Computed values

EuCrO3 (Pnma), (001) surface, 8.0 Å film / r2SCAN (remark: not the ground state) / spin polarisation near the Fermi level 100 % / largest spin moment on one atom 6.318 μB
intermetallic Mg8MnNi15 (R-3m) / HISS (remark: doubtful) / spin polarisation near the Fermi level 12.48 %
intermetallic MnPt2Ni9, (0001) slab, about 12 Å thick ({111} on the underlying cubic axes), with Pd for the outermost Ni / HISS / spin polarisation near the Fermi level 2.54 % / largest spin moment on one atom 4.326 μB
RuCo2CuAl4 (I4/mmm), (100) surface, 3.9 Å film / r2SCAN / spin polarisation near the Fermi level 20.86 % / largest spin moment on one atom 1.670 μB
NbCo2 (Fd-3m), Au substituting for Nb, 1 in 8 / r2SCAN / spin polarisation near the Fermi level -16.52 % / largest spin moment on one atom 1.871 μB
intermetallic CoPt5(010) surface (Cmmm), 5.8 Å film / PBEsol (remark: doubtful) / spin polarisation near the Fermi level -36.58 %
intermetallic ScHfRuCo (F-43m), Co-site Ir, 1 in 8 / HSE06 / spin polarisation near the Fermi level 9.87 % / largest spin moment on one atom 1.625 μB
perovskite LaNiO3 (R-3c), Ni-site Fe, 1 in 8 / HSE06 / spin polarisation near the Fermi level 100 % / net spin moment of the cell 12 μB